Computed values

- AlCoPdSc [F$\bar{4}$3m]: MS-B86bl N(E) within ~0.4 eV of E$_{F}$ 0.318 states/eV per atom, electron spin polarization in an energy window around E$_{F}$ 48.65 %, maximum spin magnetic moment on a single atom 1.308 μ_B
- Ge$_{2}$LaMn$_{3}$ [P6$_{3}$/mmc], Cu$_{Mn}$ (7-fold site), dopant: Cu, 16.7%: MGGAC (remark: doubtful: the result may owe much to the strain of another method's geometry) N(E) within ~0.4 eV of E$_{F}$ 0.715 states/eV per atom, electron spin polarization in an energy window around E$_{F}$ -40.69 %, net spin magnetic moment per cell 19.18 μ_B
- P$_{2}$Se$_{4}$Zr$_{5}$ [C2/m], neutral P$_{Se}$ (6-fold site), supercell size: 33 atoms: rVV10 N(E) within ~0.4 eV of E$_{F}$ 0.403 states/eV per atom
- Mg$_{5}$Sn$_{2}$ [C2/c], neutral V$_{Sn}$, supercell size: 28 atoms: HSE06 N(E) within ~0.4 eV of E$_{F}$ 0.322 states/eV per atom
- SrTl2As2 [C2/m]: r2SCAN N(E) within ~0.4 eV of E$_{F}$ 0.097 states/eV per atom
- Mg2RhCoSb2 [C2/c]: PBEsol N(E) within ~0.4 eV of E$_{F}$ 0.570 states/eV per atom, electron spin polarization in an energy window around E$_{F}$ -2.33 %, maximum spin magnetic moment on a single atom 0.830 μ_B
- GaN$_{3}$Y$_{4}$ [P6$_{3}$/mmc], neutral Ga$_{Y}$ (6-fold site), supercell size: 48 atoms: HISS N(E) within ~0.4 eV of E$_{F}$ 0.191 states/eV per atom
- CdSTe$_{2}$Zn$_{2}$ [C222]: LDA N(E) within ~0.4 eV of E$_{F}$ 0.054 states/eV per atom
- N$_{6}$NbTa$_{4}$V [P$\bar{6}$], neutral vanadium-on-tantalum antisite defect (site 1 of 3), supercell size: 36 atoms: r2SCAN+SOC N(E) within ~0.4 eV of E$_{F}$ 0.178 states/eV per atom
- Fe12Pd3Pt [Im-3m]: PBEsol N(E) within ~0.4 eV of E$_{F}$ 1.171 states/eV per atom, electron spin polarization in an energy window around E$_{F}$ -43.04 %, maximum spin magnetic moment on a single atom 2.636 μ_B, spin-orbit-induced magnetic anisotropy energy (positive for an easy axis) 0.000 meV/atom, magnetocrystalline anisotropy energy density (positive for an easy axis) 0.000 MJ/m³, orbital moment of the most magnetic element 0.067 μ_B
- Mn$_{2}$Os$_{2}$TaV$_{3}$ [I4mm]: MS-PBEl N(E) within ~0.4 eV of E$_{F}$ 0.841 states/eV per atom
- Pt2CuAl [P4/mmm]: SCAN N(E) within ~0.4 eV of E$_{F}$ 0.210 states/eV per atom